DFT-LDA predicts that beryllium- and titanium-codoped wurtzite AlN, with 16.7% and 16.7% of cation sites occupied, respectively (zero stress, single Al32Be8Ti8N48 SQS, homogeneous polarization switching via the nonpolar h-BN-like phase) (remark: the same calculation in r2SCAN+rVV10 missed its lab check; real films switch at far lower fields) has an E_c (intrinsic, max. path slope, forward) of 12.9 MV/cm and an intrinsic coercive field from the maximum slope of the switching path, backward of 12.9 MV/cm. HSE06-D3(BJ)//r²SCAN+rVV10 predicts that the reaction Si2Cl6(g) + H* → SiCl3* + SiHCl3(g) (exchange with a surface group; the two bonds swap partners) at a surface Ge atom on H-covered Ge(110) (1.36 nm² supercell) (remark: not checked against measurements) has an E_a from the adsorbed state of 2.34 eV, an E_TS relative to separated reactants of 1.81 eV, a reverse barrier height with respect to the products in their adsorbed state of 2.81 eV and an energetic span δE, max(E_j − E_i) with state j after state i, desorption included of 2.34 eV. r²SCAN+rVV10 on r²SCAN geometries gives the recoil ejection of HfF from the surface of surface of amorphous HfO2, initially bare, where 7.5 O per nm² are each replaced by 2 F (recoil group: whole HfF, direction: outward normal, Hf-F bonds to surface: 6, depth of group's Hf below highest atom: 1.82 Å, cell: 1.19 nm², temperature: 0 K) (remark: not checked against measurements; a learned potential made the glass) a frozen-geometry removal energy E_rem of neutral HfF of 23.01 eV. HSE06 hybrid DFT gives a regular near-interface Si–Si bond in SiO2/Si(001) model 2 (Si side of interface 1, 0.7 Å in, 1×O + 3×Si bonding) (remark: one site in one model) a shortest distance across the site, Si-Si (charge state 0) of 2.31 Å. HSE06 ΔSCF on r²SCAN+rVV10 geometries predicts that an N atom (in a molecule with no bond to the surface; bonded to 3 C; accepting an H bond from O; one of 2 alike) of intact adsorbed tetramethylethylenediamine on OH-terminated α-cristobalite SiO2(101) bearing 4.9 single Si–OH groups per square nanometer (adsorbate coverage of 0.61 per nm²) (remark: its lab check passed, but had no case like this) has a N 1s core-level binding energy (CLBE, from the surface's pre-adsorption vacuum level, aligned to one measured peak) of 405.87 eV. DFT-LDA gives a bilayer of WSSe (Se-W-S from the bottom) on WSSe (S-W-Se from the bottom) sliding from AbA BcB to AbA CaC stacking (at -4% biaxial strain, sites lettered from the bottom, anions in capitals) (remark: the same calculation in r2SCAN+rVV10 missed its lab check) a domain wall (DW) width (shear type, Frenkel-Kontorova estimate) of 5.02 nm. DD-PBE0 on HSE06 geometries predicts that the N_O–Vac_O complex in C-type O3Y2 (charge +2, spin 1/2, about C1 symmetry, nucleus: O with 4 Y at 2.21 to 2.34 Å, 3.28 Å from the atom with the most spin) has a Fermi contact hyperfine coupling a_iso of ¹⁷O of -2.24 MHz, an anisotropic ¹⁷O hyperfine coupling constant b (A∥ = a + 2b) of -1.98 MHz, an eQV_zz/h at the ¹⁷O nucleus of -0.90 MHz and a Voronoi atomic spin population ρ of 0.011 electrons. rev-vdW-DF2 gives an ordered monolayer of the carboxylic acid C7H5F9O2 (R-COOH → RCOO* + H*, R = 1H,1H,2H,2H-perfluorohexyl, H* on a surface anion) on clean AlN(10-10) surface (coverage 2.59 molecules nm⁻², 2 per surface cell) (remark: not checked against measurements) a reaction energy per molecule relative to the uncoated surface and gas-phase molecules (negative = favorable) of -4.98 eV and a monolayer formation energy per unit area from the uncoated surface and the gas (negative if favourable) of -12.9 eV/nm². DD-RSH-CAM gives Pd_Sr in cubic perovskite O3SrTi a minimum Pd–O interatomic distance in charge state +2 of 1.85 angstrom, an off-centre displacement of the Pd atom at charge +2 of 1.06 angstrom, a minimum Pd–O interatomic distance in charge state +1 of 2.04 angstrom, an off-centre displacement of the Pd atom at charge +1 of 0.99 angstrom, a minimum Pd–O interatomic distance in charge state 0 of 2.00 angstrom and an off-centre displacement of the Pd atom at charge 0 of 1.53 angstrom. r²SCAN ΔSCF predicts that an O atom (neighbours Ga at 1.88 Å (which has 4 O), Zn at 1.95 Å (4 O), Zn at 2.08 Å (4 O), Zn at 2.14 Å (4 O); 2.4 Å from the defect) at interstitial H (charge -1; as H on metal; nearest metals Zn at 1.6 Å, Zn at 1.8 Å, Ga at 3.1 Å, Ga at 3.1 Å and Zn at 3.3 Å) in amorphous Ga-Zn oxide (Ga:Zn = 1:1) (remark: not checked against measurements; a learned potential made the glass; usually not the lowest form at this charge; without the cell's charged background, about 0.2 eV higher per unit of positive charge) has an O 1s chemical shift in binding energy, referenced to the average of all O sites in the defect-free film of -0.45 eV. HSE06 (partly with r²SCAN force constants) + T-matrix and Boltzmann transport predicts that Fe on Sn's site in rutile SnO2 (P42/mnm) (charge -1, 5 unpaired electrons, no free-carrier scattering, 1e20 defects/cm³) (remark: the same calculation in r2SCAN missed its lab check on dopants that give free carriers; the defect's scattering is probably a little low; leaves out scattering by the defect's spin or reorientation) has an average phonon-defect scattering rate at 1.5 THz of 0.35 ns⁻¹, an average phonon-defect scattering rate at 2 THz of 1.1 ns⁻¹, an average phonon-defect scattering rate at 3 THz of 6.5 ns⁻¹, an average phonon-defect scattering rate at 4 THz of 26 ns⁻¹, an average phonon-defect scattering rate at 6 THz of 17 ns⁻¹ and an average phonon-defect scattering rate at 8 THz of 20 ns⁻¹. DD-r²SCAN predicts that Re_W in 2H-Se2W (total magnetic moment 1 μB for q = 0 and 0 μB for q = -1) has a ΔQ in the one-dimensional configuration coordinate diagram (0/-1) of 2.74 amu^½ Å and a maximum ionic displacement between the 0 and -1 charge states of 0.13 angstrom. transition-state theory on r²SCAN+rVV10 predicts that the reaction Si-N + HCl → Si-Cl + H-N of one molecule with one Si-N bond in Hf2Si2O5N2 (amorphous) (for a single 1.75 Å bond selected for its low transition-state energy, attacked Si coordinated by 2 O and 2 N, leaving N by 3 Si at 110° and 120° to that bond) (remark: not checked against measurements; a learned potential made the glass; other bonds change too; the search is unsure in glasses with a metal; includes the molecule's move from another atom, where it may react more easily; the attacked bond doesn't fully break; a higher saddle may lie on the way; no tunnelling or back reaction) has a log10 of the rate constant in s⁻¹ from the pre-reaction complex at 400 °C of 9.7 and a log10 of the rate constant in s⁻¹ from the pre-reaction complex at 900 °C of 11.3. r2SCAN meta-GGA gives interstitial Cu (Cu_i) diffusion in fluorite CaF2 (path: the lowest for long-range travel, charge +2) (remark: a rival form or path lies close; the supercell may bias an open shell's anisotropy; not checked against measurements) a lowest slope of migration energy vs. tensile biaxial strain in the (001) plane among hop orientations of -131 meV/%, a dE_m/dε for in-plane biaxial strain, (001) plane (ε > 0 in tension, max. over orientations) of -27 meV/%, a lowest (signed) strain coefficient of the migration energy among orientations, under uniaxial tension along [110] of -59 meV/% and a highest change in migration barrier per unit tensile strain over all orientations, uniaxial stress along [110] of 29 meV/%. transition-state theory on RPBE with PBEsol's prefactor predicts that a single Cr adatom at a B step (with a triangular microfacet) of Hf(0001) (remark: the same calculation in r2SCAN+rVV10 missed its lab check on barriers; the search for paths was incomplete; a saddle lies slightly off the traced path) has a per-path rate constant for hopping along the foot of the step at 25 °C of 7.7e+08 s⁻¹, a per-path rate constant for hopping along the foot of the step at 100 °C of 3.9e+09 s⁻¹, a per-path rate constant for hopping along the foot of the step at 250 °C of 2.4e+10 s⁻¹ and a per-path rate constant for hopping along the foot of the step at 400 °C of 6.7e+10 s⁻¹. harmonic transition-state theory on r²SCAN+rVV10//rev-vdW-DF2 predicts that CF2CCHC(CF2)O* dissociating to CFCCHC(CF2)O* + F* on Al/Cu-terminated θ-CuAl2(101) (remark: the same calculation in rev-vdW-DF2 missed its lab check on barriers; the surface itself rearranges) has a log10(k_rev/s⁻¹) at 300 °C, per site at unit coverages of -6.6. r2SCAN meta-GGA gives an O atom (of a hydroxyl; neighbours Ga at 1.91 Å (which has 5 O), Ga at 1.96 Å (5 O); H at 0.986 Å; 0.99 Å from the defect) at interstitial H (charge -1; as a hydroxyl; nearest metals Ga at 2.4 Å, Ga at 2.5 Å, Ga at 2.5 Å, Ga at 2.7 Å and Ga at 2.8 Å) in amorphous In-Ga oxide (In:Ga = 1:5) (remark: such values missed their lab check; a learned potential made the glass; metals trap two of the electrons, and in HSE06 such forms are almost never as stable as charge +1) a ¹⁷O quadrupole coupling constant (C_Q) of 6.70 MHz and an asymmetry η_Q of the quadrupole coupling tensor of 0.53. LAK with a full core hole on r²SCAN geometries gives an O atom (neighbours Zn at 1.93 Å (which has 4 O), Zn at 1.94 Å (4 O), Zn at 2.01 Å (5 O), Zn at 2.46 Å (4 O)) in amorphous In-Zn-O with In:Zn = 1:2 (defect-free quenched model 7 in its rearranged, lower-energy state, convolved with a 1 eV broadening function, energy axis calibrated on the observed ZnO peak) (remark: not checked against measurements; a learned potential made the glass) an O K-edge absorption cross section at the 1st of 2 peaks of 1.05 Mb and a maximum cross-section σ_max of O K-edge absorption peak 2 of 2 of 0.56 Mb. LC-ωPBE-D3(BJ)/SMD//B3LYP-D4 gives H2PO4⁻ attack on SiF3-OH in aqueous solution with Si–O bond cleavage (3 added explicit waters, c(etchant) = 1 mol/L, along the associative path) (remark: this method missed its lab check; in ωB97M-V/SMD it lies below a neighboring minimum, so is no barrier from that side) a G(TS2) − G(separated reactants) for H transfer at 25 °C of 1.2 kJ/mol. PBEsol on r²SCAN geometries predicts that Ge migration by the vacancy mechanism in TaB2 (P6/mmm) (on Ta's site, paired with a vacancy of Ta) (remark: not checked against measurements) has a solute–vacancy binding energy (positive = attractive) of 0.04 eV. PBEsol at r²SCAN's lattice gives the N_O–N_O complex in argutite (GeO2) (charge -1, C1 symmetry, local vibrational mode: the 2nd highest of 2, mainly a stretch of Ge-N) (remark: its lab check passed, but had no case like this; may lie within the host's longitudinal optical band) a harmonic vibrational wavenumber of 894 cm-1. binary-encounter-Bethe (BEB) theory on G0W0 levels//ωB97X-D3(BJ) gives gaseous Hf(OMe)4(OH2) (name: aquatetramethoxohafnium) (remark: not checked against measurements) a k_iz (Maxwellian, T_e = 2 eV) of 5.9e-16 m³/s, a k_iz (Maxwellian, T_e = 3 eV) of 4.9e-15 m³/s, a k_iz (Maxwellian, T_e = 5 eV) of 3.3e-14 m³/s and a k_iz (Maxwellian, T_e = 10 eV) of 1.7e-13 m³/s. HSE06 hybrid DFT predicts that niobium interstitial embedded in the layer of an unsupported 2H-MoS2 monolayer (remark: the same atoms are lower as another defect; the spin is unsure; such sites, shapes and spins missed their lab check) has a M_tot (spin only, q = +1) of 2 Bohr magnetons. HSE06 hybrid DFT gives the Si_Hf–O_i complex in HfO4Zr (Pc, monoclinic) (polar orthorhombic phase, Hf and Zr in alternate (001) planes, charge -1, spin 1/2, about C1 symmetry, nucleus: O with 1 O at 1.98 Å, 1 Hf at 2.04 Å and 2 Zr at 2.16 to 2.20 Å, 1.98 Å from the atom with the most spin) (remark: this charge is never the stable one) a p-projected spin magnetization within the atom's PAW sphere of 0.401 electrons. HISS gives oxygen interstitial (O_i) in amorphous InGaZnO4 (at a site where it rests at charge 0 as a peroxide ion, with O bonded to Ga at 2.05 Å, and O bonded to In at 2.15 Å, In at 2.21 Å, In at 2.65 Å) (remark: a learned potential made the glass; not checked against measurements, and a related check on crystals missed; a single hole may be bound too weakly; one site in one model; includes a lasting rearrangement of the glass) an effective electron correlation energy (U) of -1.01 eV. HSE06-D3(BJ)//r²SCAN+rVV10 predicts that the etch step (*NH)2(*O)Si(OH) + HCl(g) → (*NH)2(*O)SiCl + H2O(g) (HCl replacing OH) on non-crystalline Si2N2O with functional groups at areal densities of 1.7 nm⁻² (NH2), 3.4 nm⁻² (OH) and 3.4 nm⁻² (NH) (cleavage of the 1.62 Å bond of the Si initially coordinated by O at 1.62 and 1.66 Å and N at 1.70 and 1.73 Å, cell area 1.18 nm²) (remark: not checked against measurements; a proton is already shared or passed in the adsorbed state; one patch of a glass that a learned potential made; one site of one small amorphous model; the surface is metastable, as it has a lower form) has an E_ads of the reactant (negative if bound) of -0.84 eV. rev-vdW-DF2 gives an ordered monolayer of the carboxylic acid C8H8O2 (R-COOH → RCOO* + ½ H2, R = benzyl) on clean aluminum (111) surface (coverage 4.15 molecules nm⁻², 2 per surface cell) (remark: not checked against measurements; a thicker slab binds a little more weakly) a reaction energy per molecule relative to the uncoated surface and gas-phase molecules (negative = favorable) of -2.13 eV and a monolayer formation energy per unit area from the uncoated surface and the gas (negative if favourable) of -8.8 eV/nm². r²SCAN+rVV10 on rev-vdW-DF2 geometries gives an ordered monolayer of the phosphonic acid C8H19O3P (R-PO(OH)2 → RPO3H* + H*, R = octyl, H* on a surface anion) on clean RuO2(110) surface (coverage 2.55 molecules nm⁻², 1 per surface cell) (remark: not checked against measurements; r2SCAN+rVV10's magnetism here may be an artefact; without spin, though the layer may be magnetic) a reaction energy per molecule relative to the uncoated surface and gas-phase molecules (negative = favorable) of -4.41 eV. rev-vdW-DF2 predicts that the band of the Si-N stretch of NH2 bonded to Si (2 modes per cell) at the reacting site after the step N-H* + Si(nPr)Cl3 → N-Si(nPr)Cl2* + HCl on β-Si3N4(0001) (NH2: 6.0 nm⁻², NH: 6.0 nm⁻²) (1.5 nm² surface cell) (remark: not checked against measurements; the product may have lower forms) has an IR intensity per cell from the dynamic dipole normal to the surface of 27 km/mol. RPBE gives volume diffusion of tin in ruthenium (remark: the same calculation in r2SCAN missed its lab check) a sum of migration energy and any defect formation energy of 4.45 eV. r2SCAN meta-GGA gives zinc in place of an tungsten atom in amorphous Ru46W28N26 (site average) (remark: not checked against measurements; a learned potential made the glass; only 1 site gave a value; sites were chosen for an easy hop of the host's atom) a binding energy to a neighboring W vacancy (positive = attractive) of -0.85 eV and a Q − Q_self for the vacancy hop, with W as the self-diffusing atom (barrier difference less binding) of -0.25 eV. r²SCAN ΔSCF predicts that a Zn atom (neighbours O at 1.88, 1.92, 2.00 and 2.06 Å; nearest metal Zn at 3.00 Å; 3.07 Å from the defect) at interstitial H (charge +1; as a hydroxyl; nearest metals Zn at 2.3 Å, Ga at 2.5 Å, Zn at 2.5 Å, In at 2.7 Å and Ga at 2.9 Å) in amorphous InGaZnO_x (In/Ga/Zn molar ratio 2/1/2) (remark: not checked against measurements; a learned potential made the glass; without the cell's charged background, about 0.2 eV higher per unit of positive charge) has a Zn 2p chemical shift in binding energy, referenced to the average of all Zn sites in the defect-free film of -0.11 eV.